Simulation summary

Within PET-MAD-S 1.6 (machine-learned potential), Na2HPS4 (P1) is found to have a bulk modulus K of 15 GPa.
Within PBEsol, Ca3PbF8 (Pm-3m) is found to have a bulk modulus K of 83 GPa.
Within Hartree-Fock, TlCd₂BO₃BrCl (No. 146) is found to have a bulk modulus K of 25 GPa.
K4SeTe (R-3m) was studied in PET-OMat-S (machine-learned potential), where its bulk modulus K equals 14 GPa.
NbMoGe₂ (No. 156) was studied in PBEsol, where its bulk modulus K equals 179 GPa.
NiAlP (No. 216) was studied in AM05, where its bulk modulus K equals 149 GPa.
HfZrMoCo (P4mm) was studied in MACE-MPA-0 (machine-learned potential), where its bulk modulus K equals 156 GPa.
Within GFN1-xTB (tight binding), In2GaP3 (Cmc21) is found to have a bulk modulus K of 71 GPa.
Ta₂Nb₃TiC₆ (No. 156) was studied in PBEsol, where its bulk modulus K equals 318 GPa.
Within PBEsol, TaWMo₂P₄ (No. 38) is found to have a bulk modulus K of 237 GPa.
Within MACE-MPA-0 (machine-learned potential), Nb₂Ni (No. 140) is found to have a bulk modulus K of 195 GPa.
Within PET-OMat-S (machine-learned potential), Ti₄CuGa (No. 97) is found to have a bulk modulus K of 107 GPa.